First-principles data

Lu,Nb-codoped polar orthorhombic Hf₀.₅Zr₀.₅O₂ (Pca2₁) with 12.5% Lu and 12.5% Nb on the cation sites, stress-free, Hf₁₂Zr₁₂Lu₄Nb₄O₆₄ SQS supercell, one configuration
functional: r²SCAN+rVV10
mean BEC of Lu: 3.92 e
mean BEC of Hf: 5.29 e
mean BEC of Zr: 5.38 e
mean BEC of Nb: 6.24 e
mean BEC of O: -2.64 e

tetragonal P42/nmc ZrO₂ with Lu and Ta substituting 12.5% and 12.5% of the cations, respectively, stress-free, Zr₂₄Lu₄Ta₄O₆₄ SQS supercell, one configuration
functional: r²SCAN+rVV10
mean BEC of Lu: 4.00 e
mean BEC of Zr: 5.45 e
mean BEC of Ta: 6.05 e
mean BEC of O: -2.67 e